According to HSE06 hybrid DFT, rubidium calcium trifluoride (RbCaF₃) (No. 123) has a computed minimum direct band gap of 7.88 eV and a ρ of 3.46 g/cc. Measurements on RbCaF3 (Pm-3m) find a band gap of 10.9 eV. Measurements on RbCaF3 (cubic perovskite, Pm-3m) find a density of 3.429 g/cm³ (298 K, X-ray density).
At the r²SCAN+rVV10 level, SrCu₂GeSe₄ (No. 40) shows a computed minimum direct band gap of 1.06 eV.
According to HSE06 hybrid DFT, Rb₃SbS₄ (No. 36) has a computed minimum direct band gap of 3.41 eV.
At the HSE06 hybrid DFT level, SrTi2SnO6 (R3m) shows a computed minimum direct band gap of 2.75 eV.